Ni<sub>2</sub>As [P-62m]
functional: MACE-MPA-0 (machine-learned potential)
Voigt–Reuss–Hill shear modulus: 17.78 GPa
modulus of elasticity (Hill average): 51.36 GPa
c<sub>11</sub>: 221.2 GPa
c<sub>12</sub>: 149.9 GPa
c<sub>13</sub>: 139.7 GPa
c<sub>33</sub>: 149.9 GPa

galena (PbS) [Fm-3m]
functional: WC
Voigt–Reuss–Hill shear modulus: 32.07 GPa
modulus of elasticity (Hill average): 81.53 GPa
c<sub>11</sub>: 147.6 GPa
c<sub>12</sub>: 15.23 GPa
c<sub>44</sub>: 18.83 GPa
Poisson's ratio (Voigt–Reuss–Hill average): 0.271
lab value: shear modulus 31.9 GPa (galena, 298 K, Voigt-Reuss-Hill average), Young's modulus 70.2 GPa (300 K, ultrasonic pulse-echo), C11 126.1 GPa (rock salt, 300 K), C12 29.8 GPa (cubic), C44 24.8 GPa (300 K), Poisson's ratio 0.28 (300 K, ultrasonic pulse-echo)

Nb<sub>2</sub>Ta<sub>3</sub> [C2/m]
functional: MACE-MPA-0 (machine-learned potential)
Voigt–Reuss–Hill shear modulus: 26.79 GPa
modulus of elasticity (Hill average): 76.61 GPa
Poisson's ratio (Voigt–Reuss–Hill average): 0.430
longitudinal wave velocity of the polycrystalline aggregate: 4.063 km s⁻¹
transverse wave speed c<sub>T</sub> in a polycrystalline solid: 1.424 km s⁻¹
θ<sub>D</sub> from elastic constants: 182.8 K

GaAl<sub>2</sub>InAs<sub>3</sub>Sb [Cm]
functional: MACE-MPA-0 (machine-learned potential)
Voigt–Reuss–Hill shear modulus: 26.94 GPa
modulus of elasticity (Hill average): 70.10 GPa
frequency of the highest optical mode at Γ in the computed cell: 333.3 cm⁻¹
mixing enthalpy with respect to Cm InGa<sub>3</sub>As<sub>3</sub>Sb and Cm InAl<sub>3</sub>As<sub>3</sub>Sb: 1.802 meV/atom
Poisson's ratio (Voigt–Reuss–Hill average): 0.301
estimated Vickers hardness (empirical correlation): 4.067 GPa

La<sub>2</sub>Au<sub>6</sub>SnSiAl<sub>2</sub> [C2/m]
functional: PET-OMAD-S (machine-learned potential)
Voigt–Reuss–Hill shear modulus: 33.81 GPa
modulus of elasticity (Hill average): 91.43 GPa
frequency of the highest optical mode at Γ in the computed cell: 335.9 cm⁻¹
Poisson's ratio (Voigt–Reuss–Hill average): 0.352
longitudinal wave velocity of the polycrystalline aggregate: 3.583 km s⁻¹
transverse wave speed c<sub>T</sub> in a polycrystalline solid: 1.713 km s⁻¹

Sn<sub>8</sub>CuAu [C222]
functional: PET-OMat-S (machine-learned potential)
Voigt–Reuss–Hill shear modulus: 10.60 GPa
modulus of elasticity (Hill average): 29.59 GPa

WHfO<sub>5</sub> [Pmc2<sub>1</sub>]
functional: PET-OMat-S (machine-learned potential)
Voigt–Reuss–Hill shear modulus: 32.71 GPa
modulus of elasticity (Hill average): 78.57 GPa
Poisson's ratio (Voigt–Reuss–Hill average): 0.201

Ta<sub>2</sub>S<sub>5</sub> [Pmmn]
functional: PBEsol
Voigt–Reuss–Hill shear modulus: 9.52 GPa
modulus of elasticity (Hill average): 25.57 GPa

B<sub>8</sub>As<sub>3</sub>PSb<sub>4</sub> [I-4m2]
functional: MACE-MPA-0 (machine-learned potential)
Voigt–Reuss–Hill shear modulus: 53.93 GPa
modulus of elasticity (Hill average): 142.5 GPa
frequency of the highest optical mode at Γ in the computed cell: 504.7 cm⁻¹
mixing enthalpy with respect to P-4m2 B<sub>2</sub>AsSb and P-4m2 B<sub>2</sub>PSb: -2.096 meV/atom
Poisson's ratio (Voigt–Reuss–Hill average): 0.321
estimated Vickers hardness (empirical correlation): 8.144 GPa

HfAl<sub>4</sub>ZnN<sub>6</sub> [Cm]
functional: PBEsol
Voigt–Reuss–Hill shear modulus: 86.97 GPa
modulus of elasticity (Hill average): 225.5 GPa

SnGe3Si8 [C2]
functional: GFN1-xTB (tight binding)
Voigt–Reuss–Hill shear modulus: 39.16 GPa
modulus of elasticity (Hill average): 101.0 GPa
frequency of the highest optical mode at Γ in the computed cell: 446.6 cm⁻¹
mixing enthalpy with respect to I-4m2 GeSi<sub>2</sub> and I-4m2 SnSi<sub>2</sub>: -51.52 meV/atom
Poisson's ratio (Voigt–Reuss–Hill average): 0.290
estimated Vickers hardness (empirical correlation): 5.913 GPa

Ga<sub>2</sub>InAl<sub>5</sub>P<sub>6</sub>As<sub>2</sub> [P1]
functional: PET-OMat-S (machine-learned potential)
Voigt–Reuss–Hill shear modulus: 41.63 GPa
modulus of elasticity (Hill average): 104.9 GPa
frequency of the highest optical mode at Γ in the computed cell: 414.9 cm⁻¹
mixing enthalpy with respect to Cm In<sub>3</sub>GaP<sub>3</sub>As and Cm Al<sub>3</sub>GaP<sub>3</sub>As: 5.686 meV/atom
Poisson's ratio (Voigt–Reuss–Hill average): 0.260
estimated Vickers hardness (empirical correlation): 6.286 GPa

V<sub>6</sub>As<sub>5</sub>P [P-62m]
functional: PET-OMat-S (machine-learned potential)
Voigt–Reuss–Hill shear modulus: 88.63 GPa
modulus of elasticity (Hill average): 220.9 GPa
frequency of the highest optical mode at Γ in the computed cell: 354.7 cm⁻¹
mixing enthalpy with respect to P63/mmc VP and P63/mmc VAs: 2.055 meV/atom

Cu<sub>3</sub>Ni<sub>2</sub> [C2/m]
functional: EAM (force field)
Voigt–Reuss–Hill shear modulus: 61.52 GPa
modulus of elasticity (Hill average): 162.4 GPa

Zn7CdS4Se3Te [Pm]
functional: Stillinger-Weber (force field)
Voigt–Reuss–Hill shear modulus: 35.25 GPa
modulus of elasticity (Hill average): 92.22 GPa
frequency of the highest optical mode at Γ in the computed cell: 440.0 cm⁻¹
mixing enthalpy with respect to Pm Cd<sub>8</sub>S<sub>4</sub>Se<sub>3</sub>Te and Pm Zn<sub>8</sub>S<sub>4</sub>Se<sub>3</sub>Te: 9.680 meV/atom

TiZrCl<sub>8</sub> [P2]
functional: LDA
Voigt–Reuss–Hill shear modulus: 9.68 GPa
modulus of elasticity (Hill average): 24.87 GPa
frequency of the highest optical mode at Γ in the computed cell: 460.7 cm⁻¹
mixing enthalpy with respect to P2/c ZrCl<sub>4</sub> and P2/c TiCl<sub>4</sub>: 2.743 meV/atom
Poisson's ratio (Voigt–Reuss–Hill average): 0.285

ZrCrN<sub>2</sub> [P4/mmm]
functional: MACE-MPA-0 (machine-learned potential)
Voigt–Reuss–Hill shear modulus: 100.8 GPa
modulus of elasticity (Hill average): 261.9 GPa
c<sub>11</sub>: 372.1 GPa
c<sub>12</sub>: 170.7 GPa
c<sub>13</sub>: 115.1 GPa
c<sub>33</sub>: 413.4 GPa

Ga<sub>3</sub>InSb<sub>4</sub> [P-43m]
functional: PBEsol
remark: doubtful: the k-mesh, or the interpolation on it, may be too coarse
Voigt–Reuss–Hill shear modulus: 16.75 GPa
modulus of elasticity (Hill average): 45.10 GPa
Poisson's ratio (Voigt–Reuss–Hill average): 0.347
estimated Vickers hardness (empirical correlation): 2.529 GPa
longitudinal wave velocity of the polycrystalline aggregate: 3.569 km s⁻¹
transverse wave speed c<sub>T</sub> in a polycrystalline solid: 1.730 km s⁻¹

BiSbSTe2 [R3m]
functional: LDA
Voigt–Reuss–Hill shear modulus: 28.44 GPa
modulus of elasticity (Hill average): 71.21 GPa
c<sub>11</sub>: 92.99 GPa
c<sub>12</sub>: 27.13 GPa
c<sub>13</sub>: 33.52 GPa

SnGeSi2O8 [P1]
functional: MACE-MPA-0+D3(BJ) (machine-learned potential)
Voigt–Reuss–Hill shear modulus: 22.51 GPa
modulus of elasticity (Hill average): 45.57 GPa
frequency of the highest optical mode at Γ in the computed cell: 1105 cm⁻¹
Poisson's ratio (Voigt–Reuss–Hill average): 0.012
longitudinal wave velocity of the polycrystalline aggregate: 3.662 km s⁻¹
transverse wave speed c<sub>T</sub> in a polycrystalline solid: 2.573 km s⁻¹

BiSrBa<sub>3</sub>Sb [Imm2]
functional: SevenNet-0 (machine-learned potential)
Voigt–Reuss–Hill shear modulus: 9.28 GPa
modulus of elasticity (Hill average): 24.39 GPa
frequency of the highest optical mode at Γ in the computed cell: 87.00 cm⁻¹
mixing enthalpy with respect to I4mm Ba<sub>4</sub>BiSb and I4mm Sr<sub>4</sub>BiSb: -17.23 meV/atom

SnZrHfGeO<sub>8</sub> [Pm]
functional: SevenNet-l3i5 (machine-learned potential)
Voigt–Reuss–Hill shear modulus: 91.57 GPa
modulus of elasticity (Hill average): 237.7 GPa
frequency of the highest optical mode at Γ in the computed cell: 748.2 cm⁻¹
mixing enthalpy with respect to P2/m HfSn<sub>2</sub>GeO<sub>8</sub> and P2/m HfZr<sub>2</sub>GeO<sub>8</sub>: -2.417 meV/atom
Poisson's ratio (Voigt–Reuss–Hill average): 0.298
longitudinal wave velocity of the polycrystalline aggregate: 6.874 km s⁻¹

In3PAsSb [P3m1]
functional: PBEsol
remark: doubtful
Voigt–Reuss–Hill shear modulus: 24.66 GPa
modulus of elasticity (Hill average): 64.01 GPa
c<sub>11</sub>: 89.96 GPa
c<sub>12</sub>: 36.24 GPa
c<sub>13</sub>: 30.66 GPa

Cd<sub>4</sub>ZnMgO<sub>6</sub> [P3m1]
functional: MACE-MPA-0 (machine-learned potential)
Voigt–Reuss–Hill shear modulus: 23.48 GPa
modulus of elasticity (Hill average): 65.12 GPa
c<sub>11</sub>: 122.2 GPa
c<sub>12</sub>: 73.42 GPa
c<sub>13</sub>: 80.34 GPa
c<sub>33</sub>: 162.1 GPa